DFT results

gaseous LaF2, name: lanthanum difluoride by ωB97X-D3(BJ) -> La(center)–F(ligand) distance 2.123 Å, F–La–F angle 112 °